Calculated properties

When Zr6Al2P in P-62m, No. 189 is calculated with r²SCAN, the formation energy per atom is -0.68 eV per atom.
When CsTlBa2Br6 in R3, No. 146 is calculated with r²SCAN-L, the formation energy per atom is -2.11 eV per atom.
We ran r²SCAN+rVV10 on Mg2Ga in P63/mmc, No. 194 and found that its formation energy per atom is -0.04 eV per atom. When Mg2Ga (P-62c) is measured, the formation enthalpy is -27.2 kJ/mol (derived from measured fusion and liquid mixing enthalpies, fusion and mixing calorimetry).
When Cu2ScGaS4 in I-4, No. 82 is calculated with MS0, the formation energy per atom is -0.90 eV per atom.
When LiGeSb in P63mc, No. 186 is calculated with HSE, the formation energy per atom is -0.19 eV per atom.
When LuSc3S3O4 in Amm2, No. 38 is calculated with HSE, the formation energy per atom is -2.90 eV per atom.
When Hf3SnO8 in P2, No. 3 is calculated with GGA-PBEsol, the formation energy per atom is -3.17 eV per atom.
When Ba2ScRuO6 in Fm-3m is calculated with rMS-RPBEl (remark: not the ground state), the formation energy per atom is -2.35 eV per atom.
We ran DFT-LDA on MgLi2TiSe4 in I-4, No. 82 and found that its formation energy per atom is -1.13 eV per atom.
When Mg2La2Pd in I4/mmm is calculated with PET-OMAD-S (machine-learned potential), the formation energy per atom is -0.41 eV per atom.
When TiNiSb in P63mc, No. 186 is calculated with PET-OMat-S (machine-learned potential), the formation energy per atom is -0.47 eV per atom.
When In4GaP4Sb in Imm2, No. 44 is calculated with HSE, the formation energy per atom is -0.29 eV per atom.
We ran r²SCAN on Mg2HfTiO6 in R3 and found that its formation energy per atom is -3.32 eV per atom.
We ran vdW-DF-cx on Ga2AlN2Sb in P3m1, No. 156 and found that its formation energy per atom is -0.49 eV per atom.
We ran HSE on ZrCu2Sn in P63/mmc, No. 194 (remark: doubtful: it includes the strain energy of another functional's geometry) and found that its formation energy per atom is -0.34 eV per atom.
When Cs2SiCl6 in Fm-3m, No. 225 is calculated with GGA-PBEsol, the formation energy per atom is -1.66 eV per atom.